When a sheet of SnSb2S2Te2 (-0.5% biaxial strain in its plane) is calculated with PBEsol (remark: doubtful), the electron affinity is 4.1 eV.
We ran rSCAN on a 2D sheet of gallium(II) telluride (+1.5% uniaxial strain along the shortest lattice vector) and found that its electron affinity is 3.9 eV.